First-principles data

| formula | symmetry | method | result |
|---|---|---|---|
| tetragonal Au14AgMg | P4/mmm, tetragonal | DFT-r2SCAN | interband ε2 (3 eV) 8.6; interband ε2 (5 eV) 4.5 |
| La2NiPt3Al4 | P-4m2 | DFT-r2SCAN | interband ε2 (3 eV) 7.8; interband ε2 (5 eV) 7.5 |
| SrIrPdGaSn | P4/nmm | DFT-r2SCAN | interband ε2 (0.5 eV) 93; interband ε2 (0.75 eV) 57; interband ε2 (1 eV) 29; interband ε2 (1.25 eV) 18; interband ε2 (1.5 eV) 16; interband ε2 (2 eV) 14 |
| orthorhombic Co3Mn | Pmmn, orthorhombic | DFT-r2SCAN | interband ε2 (3 eV) 16; interband ε2 (5 eV) 7.0 |
| cubic Fe4TaMg | F-43m, cubic | DFT-r2SCAN | interband ε2 (3 eV) 18; interband ε2 (5 eV) 8.8 |
| rhombohedral CuPt3Sc4 | R-3m, rhombohedral | DFT-r2SCAN | interband ε2 (3 eV) 3.5; interband ε2 (5 eV) 15 |
| tetragonal Ga2Ag2Sr | P4/nmm, tetragonal | DFT-r2SCAN | interband ε2 (3 eV) 4.0; interband ε2 (5 eV) 4.4 |
| Fe5B3 | I4/mcm | DFT-r2SCAN | interband ε2 (3 eV) 13; interband ε2 (5 eV) 8.3 |
| SrCaNiZn | R3m | r2SCAN+rVV10 | interband ε2 (3 eV) 4.6; interband ε2 (5 eV) 1.7 |
| La2Zr3Zn2 | R3m | DFT-r2SCAN | interband ε2 (3 eV) 15; interband ε2 (5 eV) 6.4 |
| monoclinic Y4COS2 | P2/m, monoclinic | DFT-r2SCAN | interband ε2 (0.5 eV) 24; interband ε2 (0.75 eV) 15; interband ε2 (1 eV) 13; interband ε2 (1.25 eV) 7.1; interband ε2 (1.5 eV) 5.3; interband ε2 (2 eV) 2.4 |
| Pd3BBi | Pm-3m | DFT-r2SCAN | interband ε2 (3 eV) 19; interband ε2 (5 eV) 8.6 |
| hexagonal Zn3Pt2NiZr3 | P-62m, hexagonal | DFT-r2SCAN | interband ε2 (3 eV) 14; interband ε2 (5 eV) 8.8 |
| tetragonal W8Nb | I4/mmm, tetragonal | DFT-r2SCAN | interband ε2 (0.5 eV) 28; interband ε2 (0.75 eV) 27; interband ε2 (1 eV) 26; interband ε2 (1.25 eV) 28; interband ε2 (1.5 eV) 28; interband ε2 (2 eV) 25 |
| BaPtGa6 | P4/mmm | DFT-r2SCAN | interband ε2 (0.5 eV) 66; interband ε2 (0.75 eV) 53; interband ε2 (1 eV) 41; interband ε2 (1.25 eV) 30; interband ε2 (1.5 eV) 17; interband ε2 (2 eV) 19 |
| tetragonal SnTaZr | I4/mmm, tetragonal | DFT-r2SCAN | interband ε2 (0.5 eV) 42; interband ε2 (0.75 eV) 39; interband ε2 (1 eV) 31; interband ε2 (1.25 eV) 26; interband ε2 (1.5 eV) 25; interband ε2 (2 eV) 20 |
| monoclinic Al3PdCa3 | C2/m, monoclinic | DFT-r2SCAN | interband ε2 (3 eV) 4.7; interband ε2 (5 eV) 4.5 |
| hexagonal SnAl3IrY3Si | P-6, hexagonal | DFT-r2SCAN | interband ε2 (3 eV) 16; interband ε2 (5 eV) 8.6 |
| orthorhombic MnMo2Ta3 | Cmmm, orthorhombic | DFT-r2SCAN | interband ε2 (0.5 eV) 49; interband ε2 (0.75 eV) 38; interband ε2 (1 eV) 34; interband ε2 (1.25 eV) 26; interband ε2 (1.5 eV) 23; interband ε2 (2 eV) 22 |
| tetragonal Ru4TaTi5 | P4/mmm, tetragonal | DFT-r2SCAN | interband ε2 (3 eV) 26; interband ε2 (5 eV) 13 |
| monoclinic Zn2AuCu2 | C2/m, monoclinic | DFT-r2SCAN | interband ε2 (0.5 eV) 67; interband ε2 (0.75 eV) 31; interband ε2 (1 eV) 31; interband ε2 (1.25 eV) 23; interband ε2 (1.5 eV) 9.8; interband ε2 (2 eV) 4.1 |
| tetragonal BiGa2Ca | P4/mmm, tetragonal | DFT-r2SCAN | interband ε2 (0.5 eV) 76; interband ε2 (0.75 eV) 93; interband ε2 (1 eV) 61; interband ε2 (1.25 eV) 36; interband ε2 (1.5 eV) 27; interband ε2 (2 eV) 21 |
| clathrate-I Na4Si23 | - | DFT-r2SCAN | interband ε2 (0.5 eV) 40; interband ε2 (0.75 eV) 18; interband ε2 (1 eV) 9.9; interband ε2 (1.25 eV) 4.0; interband ε2 (1.5 eV) 3.0; interband ε2 (2 eV) 1.8 |
| monoclinic Al8Au3Y3 | C2/m, monoclinic | DFT-r2SCAN | interband ε2 (3 eV) 17; interband ε2 (5 eV) 6.8 |